Calculated properties

[DFT-r2SCAN] CaAl2C2 (P-3m1, trigonal): maximum zone-centre phonon frequency ω_max of the modelled cell = 672.0 1/cm
[DFT-HSE06] LuSc2Sn3O6 (C2/m, monoclinic): DOS within ~0.4 eV of EF = 0.106 states/eV per atom, maximum zone-centre phonon frequency ω_max of the modelled cell = 590.5 1/cm, mixing energy relative to ScSnO2 and LuSnO2 in the R-3m structure = 3.705 meV/atom
[HSEsol] Mg3ZnO4 (C2/m, monoclinic), at 6 GPa: calculated bandgap energy = 5.31 eV
[MACE-MPA-0 (machine-learned potential)] Cr4N (Cmmm, orthorhombic), at 2.5 GPa: frequency of the lowest Γ-point optical mode (negative values denote imaginary frequencies) = 79.98 1/cm
[LDA (VWN)] MgTiRhAl (F-43m, cubic): harmonic average of the effective mass of holes over crystal directions = 1.028 m0
[DD-PBE0+SOC] HgZn3S2Se2 (Pm, monoclinic), +1% uniaxial strain along [100]: calculated bandgap energy = 1.71 eV
[PET-MAD-S 1.6+D3(BJ) (machine-learned potential)] Ga2TeS4 (C2/m, monoclinic) (remark: without LO-TO splitting): highest optical phonon frequency at Γ = 406 1/cm
[r²SCAN-L] ScTi (Pmma) (remark: doubtful: it includes the strain energy of another functional's geometry): mixing energy relative to Ti and Sc in the P63/mmc structure = 79.14 meV/atom
[LDA (VWN)] LaSc2LuO6 (P3m1, trigonal): CBM effective mass = 1.15 m0
[r²SCAN+D3(BJ)] Cu2CdSnTe3S (Cm): formation enthalpy = -0.30 eV/atom
[DFT-HSE06] CaNi2Sn2O7 (I4/mmm, tetragonal) (remark: not the ground state): formation enthalpy = -1.73 eV/atom
[LAK] 3R-niobium diselenide, +1% biaxial strain in the (0001) plane, other dimensions held: calculated bandgap energy = 0.00 eV [lab value: unstrained NbSe2 (2H, P63/mmc): band gap = 0 eV (a metal, no gap)]
[DFT (LDA)] CsAlC2O6 (R-3, rhombohedral): formation enthalpy = -2.24 eV/atom
[PET-OMat-S (machine-learned potential)] IrPdCuGa (F-43m, cubic), at 5 GPa: volume per atom = 13.5 Å3/atom
[WC] MgPb2Sn2S5 (Imm2, orthorhombic), on the lattice of MgPb2Sn2Se5 (remark: doubtful: the cells may differ in a second way, such as a distortion that only some of them made, so their differences needn't come from the stated change): calculated smallest direct gap = 0.751 eV
[mBEEF] NbPd2Zn3 (P4mm, tetragonal) (remark: doubtful: it includes the strain energy of another functional's geometry): formation enthalpy = -0.34 eV/atom